Computed values

compound  system  functional  remark  bond dissociation energy at 0 K [eV]
gas-phase dissociation TiCl₃(hfac) → TiCl₃ + hfac  hfac: hexafluoroacetylacetonato  r2SCAN-D4//ωB97X-D3(BJ)  not checked against measurements  4.02